Calculated properties

EV93 gives FePd$_{4}$Ni$_{4}$ in C2/m, #12 a density of states within about 0.2 eV of the Fermi energy of 1.092 states/eV per atom, a spin polarization near the Fermi level of -75.44 % and a largest local spin magnetic moment μ$_{spin}$ of 3.155 μ_B.

BEEF-vdW gives SiP4Se7 in P-3m1 an elastic constant C$_{44}$ of 5.08 GPa and a Poisson's ratio (Hill) of 0.256.

DFT (r2SCAN) gives Zr$_{4}$GaB in P4/mcc, #124 (at a pressure of 10 GPa) a density of states within about 0.4 eV of the Fermi energy of 0.888 states/eV per atom.

DFT (r2SCAN) predicts that TiVN2 in R-3m has a unit-cell parameter a of 2.956 Å, a c lattice constant of 14.40 Å, a D$_{calc}$ of 5.800 g/cc, a mean distance to the closest neighbouring atom of 2.083 Å, a shortest Ti–neighbor distance in the first coordination shell of 2.092 Å and a maximum first-shell bond length around titanium of 2.092 Å.